Computed values

compound & system & functional & remark & initial-state Bader charge of Mo (no core hole) [e] & net Bader charge of the core-ionized molybdenum atom, core-hole charge included [e] \\
\hline
0.5 ML O(3-fold hollow)/Mo(110)-(2×1) & surface Mo atom (bonded to 2 O and 10 Mo, and to O of the adsorbate; 1.1 Å below the adsorbate-free surface's top heavy atom) beside intact adsorbed tricarbonyl(1,3-cyclohexadiene)ruthenium, adsorption density 0.89 nm⁻² & r2SCAN on r2SCAN+rVV10 geometries & at best metastable, as a reacted form is lower & 0.79 & 0.33 \\